Calculated properties

tetragonal Ga3Ir2Rh [#123] | r²SCAN | V_zz(Rh): 0.63 ×10²¹ V/m² | quadrupole asymmetry parameter for rhodium: 0.00
tetragonal Al4PtB [#141] | r²SCAN | single-crystal elastic constant C11: 215 GPa | single-crystal elastic constant C12: 123 GPa | single-crystal elastic constant C13: 74.4 GPa | single-crystal elastic constant C33: 234 GPa | single-crystal elastic constant C44: 66.6 GPa | single-crystal elastic constant C66: 76.9 GPa
C19H15BrO3 [P-1] | r2SCAN+rVV10 shifted to the HSE06 gap | n(0): 1.88 | electronic contribution to the dielectric constant: 3.52 | real part of the complex refractive index at 589 nm: 1.99 | birefringence in the long-wavelength limit: 0.477 | optical anisotropy Δn (589 nm): 0.641 | Abbe number (ν_d): 8.4
rhombohedral Cs2GeTe3O12 [#166] | r2SCAN shifted to the HSE06 gap | computed absorption onset relative to the band gap: 0.87 eV | direct absorption edge (α = 10 μm⁻¹): 4.42 eV | direct optical absorption coefficient α at λ = 589 nm: 0.00 per μm | maximum theoretical PV efficiency for a 0.5-micrometer-thick absorber (direct absorption only): 2.0 %
monoclinic NpLaSr2O6 [#14] | r2SCAN shifted to the HSE06 gap | direct absorption edge (α = 1 μm⁻¹): 4.18 eV | computed absorption onset relative to the band gap: 0.96 eV | direct absorption edge (α = 10 μm⁻¹): 5.70 eV | direct optical absorption coefficient α at λ = 589 nm: 0.00 per μm | maximum theoretical PV efficiency for a 0.5-micrometer-thick absorber (direct absorption only): 0.4 %
monoclinic ThCeBa2P4 [#10] | r2SCAN+rVV10 | V_zz(Th): 11.3 ×10²¹ V/m² | quadrupole asymmetry parameter for thorium: 0.03 | magnitude of e²qQ/h at the Th site: 849 MHz | highest NQR transition frequency for Th: 255 MHz
Ba7Fe(BO3)6 [R-3] | HSE06 | computed single-spin-channel band gap: 3.68 eV
orthorhombic SnRh6Sc5 [#65] | r²SCAN | 3d-projected local density of states at the Fermi level per eV per scandium atom: 0.24 | 4d-projected local density of states at the Fermi level per eV per rhodium atom: 0.41 | 5s-projected local density of states at the Fermi level per eV per tin atom: 0.035 | 5p-projected local density of states at the Fermi level per eV per tin atom: 0.47